First-principles data

When the S_N defect (next to 6 Ta) in Ta₂Nb₄C₃N₃ (P3̄m1, no. 164) (1 of 12 replaced) is calculated with mBEEF, the density of states within about 0.4 eV of the Fermi level is 0.310 states/eV per atom. We ran r2SCAN on the C_N defect (next to 3 Mo and 3 W) in TaW₂MoN₄ (P6̄m2, no. 187) (1 of 16 replaced) and found that its density of states within about 0.4 eV of the Fermi level is 0.286 states/eV per atom. When a neutral H interstitial in CsCl-type CaPd (Pm-3m) (32-atom cell) is calculated with HSE06, the density of states within about 0.4 eV of the Fermi level is 0.308 states/eV per atom. We ran optB88-vdW on MAX-phase Ti₂GaC and found that its density of states within about 0.4 eV of the Fermi level is 0.403 states/eV per atom. We ran rev-vdW-DF2 on Zr4AlC2Sb (P-6m2) and found that its density of states within about 0.4 eV of the Fermi level is 0.430 states/eV per atom. We ran WC on the v_Fe× defect in Sr₃FeN₃ (P6₃/m, no. 176) (simulation box of 28 atoms) and found that its density of states within about 0.4 eV of the Fermi level is 0.503 states/eV per atom, its spin polarisation near the Fermi level is 11.29 %, its net spin moment of the cell is 1.656 μB and its largest spin moment on one atom is 1.396 μB. We ran PBEsol on a neutral Ca-on-Ga antisite (site 2 of 3) in Ca5Ga3 (Fmmm) (32-atom cell) (remark: doubtful: the average over energy may be far from the value at the Fermi level itself, and can even change the other way) and found that its density of states within about 0.4 eV of the Fermi level is 0.828 states/eV per atom. When a neutral Rh vacancy in ZrRhNiIn (F-43m) (32-atom cell) is calculated with LDA, the density of states within about 0.4 eV of the Fermi level is 0.763 states/eV per atom.